Hf4RhCu (P4/mmm), neutral Cu vacancy, 24-atom cell by r²SCAN -> mean outward NN displacement Δr around the defect -0.028 Å, largest atomic shift in the host crystal 0.033 Å
Al3Ir (Pnma), point defect Si_Al (site 1 of 2), 1 in 24 by GGA-PBEsol -> density of states N(E) averaged over approximately EF ± 0.4 eV 0.272 states/eV per atom
Sr2SbSnP (P21/m), (010) surface, 17.6 Å film by GGA-PBEsol -> VBM depth below vacuum 3.9 eV
AuVNb (Cmmm) by optB88-vdW -> density of states N(E) averaged over approximately EF ± 0.4 eV 0.790 states/eV per atom
(1 0 0) PdLaGeN surface (P4/nmm), 5.9 Å film by HSE -> calculated bandgap energy 0.0 eV
(0 0 1) Ir2Ba surface (P4332), 10.0 Å film by r²SCAN+SOC -> E_surf 1.4 J/m2
RhCu8 (I4/mmm) by PET-MAD-S 1.6 (machine-learned potential) -> average volume per atom 12 Å3/atom
Al3Pt2Ni2Si5 (Fmm2) by DFT-LDA -> calculated bandgap energy 0.0 eV
L12 Co3Ta, point defect Ga_Co, 1 in 24 by r²SCAN -> density of states N(E) averaged over approximately EF ± 0.4 eV 0.766 states/eV per atom
CaO3 (Aea2) by MACE-MPA-0 (machine-learned potential) -> average volume per atom 13 Å3/atom
HfGe2BiO8 (I-4m2) by DFT-LDA (remark: doubtful: it includes the strain energy of another functional's geometry) -> formation enthalpy -2.2 eV/atom
(1 0 0) Zn4Mg5 surface (I4/mmm), 8.7 Å film by HSE -> calculated bandgap energy 0.0 eV